Crystal  Space group  Case  Functional  Remark  Relaxation energy in charge state -1, from the equilibrium geometry of charge state -2 [eV]  Relaxation energy in charge state -2, from the equilibrium geometry of charge state -1 [eV]
monoclinic HfO$_{2}$  No. 14  Ti-N pair (Ti$_{\mathrm{Hf}}$–N$_{\mathrm{i}}$), net spin 0 μB at charge -1 and 1 μB at charge -2, in a metastable form at charge -2  DFT (r2SCAN)  one charge is never the lowest (negative U); such values missed their lab check  0.97  0.89